Formula	Space group	System	Method	Computed E_g^dir [eV]
CaGeS2	Pm, No. 6	on the lattice of CaGeSe2	GW (G0W0@HSE06)	1.533
K2NaH2F	Cm, No. 8	+2.4% biaxial strain in the (001) plane	PBEsol	3.236
Cs3VO4	Imm2, No. 44	on the lattice of Tl3VO4	HSE06	5.557
MgCd2ZnSe4	R3m, No. 160	-	HSE06	1.856
Li4HfS4	I-42m, No. 121	-	HSE06	4.603
CdHgSeTe	R3m, No. 160	-	PBE0	0.949
Ga3AlPAs3	Pmm2, No. 25	+1.5% uniaxial strain along [010], other dimensions held	vdW-DF3-opt1	0.677
PtZr2S3Se3	P3m1	-	r2SCAN	1.205